Calculated properties

2×1-reconstructed Ge(100) with both atoms of each dimer terminated by one H apiece, reaction Ge-H* + SiH3Cl → Ge-Cl* + SiH4, 1.28 nm² cell, gas at 10 Pa / transition-state theory on rev-vdW-DF2//r2SCAN+rVV10 (remark: this method missed its lab check on sticking probabilities; a lower path may exist) / Arrhenius activation energy for reaction from the adsorbed state (250 °C) 1.40 eV / log k (base 10, k in s⁻¹) for the surface reaction from the adsorbed state at 250 °C -0.7 / log10(k_rev/s⁻¹) at 250 °C -0.5 / lg of the reactive collision probability at the surface at 250 °C -14.5
CuAl2 (space group I4/mcm), interstitial S (S_i) diffusion, in the fastest direction, along [001], under 1 bar of S2, as if the solution stayed dilute and no compound formed / r2SCAN+rVV10 + harmonic transition-state theory on rescaled r2SCAN geometries and vibrations (remark: not checked against measurements) / log10 permeability in atoms/(m·s) at 400 °C 10.4 / log10 permeability in atoms/(m·s) at 800 °C 13.2
amorphous mixed oxide of indium, gallium and zinc in the atomic proportions 2:1:1, O atom (neighbours Zn at 1.98 Å (which has 5 O), In at 2.02 Å (5 O), In at 2.15 Å (6 O); 3.02 Å from the defect) at an O vacancy (charge 0; the missing O was bonded to 2 In and 1 Ga; nearest metals Ga at 1.6 Å, In at 1.9 Å, In at 2.6 Å, Zn at 2.7 Å and Zn at 2.9 Å) / HSE06 on r2SCAN geometries (remark: such values missed their lab check; a learned potential made the glass; the sign means little, as η is near 1) / oxygen-17 quadrupolar coupling C_Q -6.22 MHz / asymmetry parameter of the nuclear quadrupole interaction 0.92
gas-phase dissociation Ir(acac)(C4H6)⁻ → Ir(C4H6) + acac⁻, acac: acetylacetonato, ligand: butadiene / ωB97M-V//ωB97X-D3(BJ) (remark: not checked against measurements) / reaction energy for dissociation at 0 K 2.60 eV
ferroelectric LiNbO3 (space group R3c), P_O center / DD-RSH-CAM (remark: an unsure finite-size correction; this method missed its lab check) / ε(3+/5+) − Ev 3.91 eV / Ec − ε(3+/5+) 2.38 eV
amorphous ternary oxide containing indium and gallium in a mole ratio of 3 to 1, In atom (bonded to 5 O; to 6 O without the defect; 2.64 Å from the defect) at interstitial H (charge -1; as a hydroxyl; nearest metals In at 2.6 Å, In at 2.6 Å, In at 2.7 Å, Ga at 2.8 Å and Ga at 2.9 Å) / HSE06 on r2SCAN geometries (remark: such values missed their lab check, which had only other elements; a learned potential made the glass; it may ionize in a larger cell; metals trap two of the electrons, and in HSE06 such forms are almost never as stable as charge +1) / C_Q (e²qQ/h) of ¹¹⁵In 128 MHz
amorphous Ga-Zn oxide (Ga:Zn = 1:5), O atom (bonded to 4 Zn; 3.48 Å from the defect) at an O vacancy (charge +2; the missing O was bonded to 4 Zn; nearest metals Zn at 2.3 Å, Zn at 2.7 Å, Zn at 2.8 Å, Zn at 3.4 Å and Zn at 3.7 Å) / HSE06 on r2SCAN geometries (remark: such values missed their lab check; a learned potential made the glass) / oxygen-17 quadrupolar coupling C_Q 2.16 MHz
zinc-blende AlAs (space group F-43m), Si on As's site, charge -1, no free-carrier scattering, 1e20 defects/cm³ / r2SCAN + T-matrix and Boltzmann transport (remark: this method missed its lab check on dopants that give free carriers; the defect's scattering is probably a little low) / relative reduction in κph (300 K) 36 % / 1/κ_defective − 1/κ_pristine at room temperature 5.5 m K/kW
bare Cu(111) surface, reaction HfCp(NMe2)3 → C11H22HfN3* + H* (by C-H scission; HfCp(NMe2)3 = (cyclopentadienyl)tris(dimethylamido)hafnium) at a full inhibitor layer of diethyl sulfide (bound by Et2S → C4H9S* + ½ H2; 2.7 per nm²), less one molecule per cell,, 1.48 nm² cell, gas at 10 Pa / transition-state theory on rev-vdW-DF2//r2SCAN+rVV10 (remark: not checked against measurements; an unconfirmed saddle; assumes that the H is carried off; with estimated vibrations) / log10(r_net / s⁻¹) per site at 150 °C, competing reactions neglected -2.3 / log10(r_net / s⁻¹) per site at 250 °C, competing reactions neglected -2.4 / log10(r_net / s⁻¹) per site at 350 °C, competing reactions neglected -2.4
Sn–O bond cleavage in Sn(OH)3-OSn(OH)3 (SnO2 cluster model) by HO2⁻ in aqueous solution with the anion's O–O bond left intact, 3 further explicit waters, etchant at 1 mol/L, a path on which the metal first binds the new group / ωB97M-V/SMD//B3LYP-D4 (remark: this method missed its lab check; includes the metal's uptake of water; the metal may hold too few waters; forms with a further bridge, which can be much lower, were left out) / Gibbs energy ΔG of the post-reactive complex relative to the reactants at infinite separation (25 °C) -94.8 kJ mol⁻¹
CaCdPb (space group P-62m), r2SCAN structure / r2SCAN + spin-orbit coupling + Boltzmann transport with a constant mean free path (remark: not checked against measurements) / transverse ordinary magnetoresistance Δρ/ρ0 (three-axis mean, B × mean free path = 100 T·nm) 1.4 % / transverse ordinary magnetoresistance Δρ/ρ0 (three-axis mean, B × mean free path = 1000 T·nm) 62 % / longitudinal orbital magnetoresistance Δρ/ρ at Bℓ = 100 T nm, averaged over three axes 0.48 % / longitudinal orbital magnetoresistance Δρ/ρ at Bℓ = 1000 T nm, averaged over three axes 12 %
paolovite (Pd2Sn), r2SCAN structure, axes b < a < c / HSE06 + Boltzmann transport with a constant mean free path (remark: the same calculation in r2SCAN missed its lab check) / apparent carrier conc. n_Hall at 295 K (from magnitude of avg. RH) 5.53 ×10²² cm⁻³ / Hall mobility at 295 K divided by the mean free path in nm 0.787 cm² V⁻¹ s⁻¹
first transition state in the aqueous oxidation of the Si-As bond of Si(OH)3-AsH2 (a cluster model of arsenic-doped silicon) by H2O2, 3 further explicit waters, etchant at 1 mol/L, multistep oxidation; at this point: Si-O forms and H transfer / ωB97M-V/SMD//B3LYP-D4 / bond order (Wiberg) of the Si–As linkage to the departing fragment 0.84 / net atomic charge of the silicon centre from intrinsic atomic orbitals 1.58 e / partial charge on the leaving arsenic from intrinsic atomic orbital analysis -0.14 e / Si-O Wiberg bond order (forming bond) 0.36
N on O's site in amorphous In-Ga oxide (In:Ga = 1:5), at an O site originally bonded to Ga at 1.82 Å, Ga at 1.85 Å, In at 2.13 Å / DFT-r2SCAN (remark: a learned potential made the glass; not checked against measurements, and a related check on crystals missed; a single hole may be bound too weakly; one site in one model) / Ec − ε(0/1+) 1.43 eV / Ec − ε(1-/0) 0.76 eV / ε(0/1+) − Ev 0.49 eV / ε(1-/0) − Ev 1.16 eV
pristine Ir(111), F atom (bonded to C; one of 6 alike) of intact adsorbed hexafluoroacetylacetone (enol), coverage 0.98 per nm² / r2SCAN on r2SCAN+rVV10 geometries / ground-state Bader charge of F -0.67 e / Bader charge of F with the core hole (hole charge included) 0.05 e / increase in the adsorbate's Bader electron population with the core hole (an overestimate of the charge transfer) 0.50 / peak-to-peak variation of the initial-state fluorine 1s shift among like atoms 0.63 eV
amorphous mixed oxide of indium, gallium and zinc in the atomic proportions 1:3:6, Zn atom (bonded to 4 O; 3.38 Å from the defect) at interstitial H (charge -1; as a hydroxyl; nearest metals Zn at 2.5 Å, Zn at 2.6 Å, Zn at 2.7 Å, Ga at 2.8 Å and Ga at 2.8 Å) / LAK on r2SCAN geometries (remark: such values missed their lab check; a learned potential made the glass; metals trap two of the electrons, and in HSE06 such forms are almost never as stable as charge +1) / ⁶⁷Zn quadrupolar coupling constant C_Q -26.1 MHz
bare TiN(100) surface, inhibitor layer of N,N-dimethylaniline (bound by PhNMe2 → C8H10N* + ½ H2), 1.78 nm² cell / r2SCAN+rVV10 (remark: this method missed its lab check on layers' densities and losses; its electronic state is in doubt) / reaction energy per newly adsorbed molecule as the surface density rises from 0 to 0.6 molecules/nm² -0.61 eV / reaction energy per newly adsorbed molecule as the surface density rises from 0.6 to 1.1 molecules/nm² -0.83 eV / reaction energy per newly adsorbed molecule as the surface density rises from 1.1 to 1.7 molecules/nm² -0.88 eV / reaction energy per newly adsorbed molecule as the surface density rises from 1.7 to 2.2 molecules/nm² -1.06 eV / reaction energy per newly adsorbed molecule as the surface density rises from 2.2 to 2.8 molecules/nm² 1.18 eV
otherwise H-terminated 4H-SiC(11-20), band of the rock of SiH3 bonded to C (mixed with the motion of the slab's own bonds; the lower in wavenumber of 2 such; one mode per cell) at the reacting site after the step SiH4(g) → SiH3* + H* (at two bonded surface atoms (bare Si and bare C)), 1.1 nm² cell / rev-vdW-DF2 (remark: not checked against measurements; the product may have lower forms; less sure, as it couples to atoms that were held) / absolute IR intensity A per cell (E-field perpendicular to the surface) 0.8 km/mol
excess Pb atom dissolved in fluorosilicate glass (SiOF) at 7% F, charge 0, mean over cells' lowest sites / DD-PBE0 on r2SCAN geometries (remark: not checked against measurements; the glass is a bond-switching model) / solution energy relative to a free Pb atom 0.13 eV
gas-phase dissociation Sc(OMe)⁺ → Sc + OCH3⁺ (rearranged) / ωB97M-V//ωB97X-D3(BJ) (remark: not checked against measurements; unsure, as CCSD(T) disagrees) / reaction energy for dissociation at 0 K 5.40 eV
the aqueous cleavage of the Sc-O bond of Sc(OH)F(H2O)-OSc(OH)2(H2O) (a cluster model of Sc2O3) by HF, 3 further explicit waters, etchant at 1 mol/L, an alternative to the lowest path found, a path on which the metal first binds the new group / ωB97M-V/C-PCM//B3LYP-D4 (remark: this method missed its lab check; the metal has fewer neighbors than in many solids, so may react far more easily than its film; the metal may hold too few waters; ωB97M-V's barriers on metals are below measured ones; forms with a further bridge, which can be much lower, were left out) / Gibbs free energy barrier at 25 °C (largest rise from the reactants or any preceding minimum) 58.4 kJ mol⁻¹
TiO2(101) (anatase, clean surface), ordered monolayer of the phosphonic acid C18H39O3P (R-PO(OH)2 → RPO3H* + H*, R = octadecyl, H* on a surface anion) / r2SCAN+rVV10 on rev-vdW-DF2 geometries (remark: not checked against measurements; a small difference, which magnifies errors) / reaction energy per additional molecule as coverage goes from 2.58 to 3.45 nm⁻² (negative if favourable) -3.4 eV
otherwise hydrogen-covered silicon (110) face, band of the Si-H stretch of SiH bonded to three Si (2 modes per cell) at the reacting site before the step SiH3* → SiH* + H2(g) (at two bonded surface atoms (Ge-SiH3 and Ge-H)), 1.3 nm² cell / rev-vdW-DF2 (remark: not checked against measurements) / absolute IR intensity A per cell (E-field perpendicular to the surface) 15 km/mol
amorphous Si3N4 with 4.3 NH2 and 4.3 NH per nm², reaction N-H* + HfCp2Me2 → N-Hf(C5H5)2Me* + CH4 (HfCp2Me2 = bis(cyclopentadienyl)dimethylhafnium), 1.16 nm² cell / rev-vdW-DF2//r2SCAN+rVV10 (remark: r2SCAN+rVV10 missed its lab check on barriers; its edge-sharing tetrahedra may be unusually reactive; one patch of a glass that a learned potential made; the slab has a lower form) / reaction barrier from the adsorbed state 0.91 eV / ETS relative to the separated reactants 0.18 eV